DFT-LDA run on monoclinic La5YAs6 (No. 12), neutral interstitial yttrium, 36-atom cell finished: DOS within ~0.4 eV of EF = 0.248 states/eV per atom
hybrid DFT (HSE06) run on monoclinic Hf3Cu4Si4 (No. 12), gallium substitutional on silicon (3-fold site), 1 in 12 finished: energy of substitution = 0.25 eV
SevenNet-l3i5 (machine-learned potential) run on Ta3Nb5Si6 (Amm2) finished: formation energy per atom = -0.38 eV per atom
DFT (PBEsol) run on tetragonal TaNbMoMn (No. 99) finished: DOS within ~0.4 eV of EF = 0.669 states/eV per atom
r²SCAN+SOC run on (101)-oriented tetragonal Ti5AlPb2 surface (No. 140), 4.6 Å film finished: electron work function = 4.01 eV
DFT (PBEsol) run on tetragonal Zr5Te4 (No. 87), titanium substitutional on zirconium (7-fold site), 1 in 15 finished: DOS within ~0.4 eV of EF = 0.665 states/eV per atom
DFT (r2SCAN) run on Zr3AlC2 MAX phase (P63/mmc), Mn substituting for Zr (6-fold site), 1 in 18 finished: DOS within ~0.4 eV of EF = 0.296 states/eV per atom
DFT (PBEsol) run on tetragonal HoNi2B2C (No. 139) finished: average volume per atom = 10.5 Å^3/atom
DFT (r2SCAN) run on (11-20)-oriented rhombohedral ordered In0.75Ga0.25Te surface (No. 166), 10.7 Å film finished: surface energy per unit area = 0.28 J/m^2
hybrid DFT (HSE06) run on (10-10)-oriented trigonal La3Bi2Se surface (No. 164), 11.7 Å film finished: DOS within ~0.2 eV of EF = 0.498 states/eV per atom
WC run on (010)-oriented monoclinic NiCu5Al4 surface (No. 8), 8.1 Å film finished: DOS within ~0.2 eV of EF = 0.397 states/eV per atom
r²SCAN+SOC run on tetragonal HfPt5Al (No. 123), neutral interstitial aluminum, 28-atom cell finished: DOS within ~0.4 eV of EF = 0.133 states/eV per atom
DFT (r2SCAN) run on monoclinic LaPdAlGaGe (No. 5) finished: average volume per atom = 19.7 Å^3/atom
DFT (PBEsol) run on Al4Se3S2 (C2/m) finished: DOS within ~0.4 eV of EF = 0.221 states/eV per atom
DFT (r2SCAN) run on rhombohedral Pd3Ni3In14 (No. 160) finished: unit-cell edge length a = 13.22 angstrom, unit cell dimension c = 8.084 angstrom
DFT (PBEsol) run on cubic VCrFeSi (No. 216) finished: lowest optical-branch frequency at the BZ center (negative for an imaginary mode) = 227.9 1/cm
DFT-LDA run on PdGaAl (I4mm), (100) surface, 10.0 Å film finished: electron work function = 4.65 eV
DFT (PBEsol) run on hexagonal Ti5In (No. 189) finished: DOS within ~0.4 eV of EF = 1.181 states/eV per atom
hybrid DFT (HSE06) run on Ag3Cu (P4/mmm), (110) surface, 8.0 Å film (remark: doubtful: it includes the strain energy of another functional's geometry) finished: surface energy per unit area = 0.93 J/m^2
DFT (r2SCAN) run on trigonal GeSi10C (No. 156), gallium substitutional on silicon (site 2 of 10), 1 in 40 finished: unit-cell edge length a = 3.748 angstrom, unit cell dimension c = 18.53 angstrom, average distance from the impurity site to the 4 nearest atoms = 2.363 angstrom, lattice volume change on a per-atom basis = 0.192 %
hybrid DFT (HSE06) run on hexagonal CaLa3Te4 (No. 194), neutral lanthanum-on-calcium antisite defect, 64-atom cell, from the pure elements (remark: doubtful: it includes the strain energy of another functional's geometry) finished: energy of formation = -0.05 eV
DFT (r2SCAN) run on GeSiCSn (Pmc21), P substituting for Si, 1 in 8 finished: unit-cell edge length a = 3.753 angstrom, length of lattice vector b = 6.540 angstrom, unit cell dimension c = 5.928 angstrom, average distance from the impurity site to the 2 nearest atoms = 1.853 angstrom, lattice volume change on a per-atom basis = 0.293 %
DFT (PBEsol) run on monoclinic MgCuSTe (No. 9) finished: density ρ = 4.561 g/cm3, mean nearest-neighbor separation = 2.365 angstrom, unit-cell edge length a = 8.346 angstrom, length of lattice vector b = 8.677 angstrom, unit cell dimension c = 5.945 angstrom, ∠(a, c) of the conventional cell = 123.2 degrees
r²SCAN+D3(BJ) run on (010)-oriented monoclinic Rb4Au2O surface (No. 12), 10.8 Å film finished: surface energy per unit area = 0.36 J/m^2
BEEF-vdW run on L12 FePd3 finished: DOS within ~0.4 eV of EF = 1.065 states/eV per atom, electron spin polarization in an energy window around EF = -56.62 %, maximum atom-resolved spin moment = 3.305 μ_B [measured: ordered moment = 2.73 μB (AuCu3 type, for Fe, literature value, atomic order possibly incomplete)]
DFT (PBEsol) run on monoclinic ordered Si0.5Ge0.25Sn0.25 (No. 10), indium substitutional on silicon (next to 1 Ge and 3 Si), 1 in 16 finished: calculated E_LUMO − E_HOMO = 0.000 eV
r²SCAN+SOC run on (010)-oriented monoclinic Sr2AuIn3 surface (No. 8), 7.3 Å film finished: DOS within ~0.2 eV of EF = 0.651 states/eV per atom
vdW-DF-cx run on rhombohedral Ca3La5Se8 (No. 166), neutral selenium-site vacancy (next to 3 Ca and 3 La), 32-atom cell, from the pure elements (remark: doubtful: it includes the strain energy of another functional's geometry) finished: energy of formation = 5.02 eV
DFT-LDA run on chalcopyrite CdSnAs2, rhodium substitutional on cadmium, 1 in 8 finished: calculated E_LUMO − E_HOMO = 0.000 eV
DFT (PBEsol) run on orthorhombic Sc3PdO (No. 63) finished: θD^el = 406.7 K
hybrid DFT (HSE06) run on A15 V3Au (No. 223), antimony substitutional on gold, 25% Sb finished: DOS within ~0.4 eV of EF = 0.656 states/eV per atom
DFT (PBEsol) run on triclinic MgZnIn2Si2N6 (No. 1) finished: polycrystalline transverse sound velocity = 4.006 km s⁻¹, θD^el = 581.7 K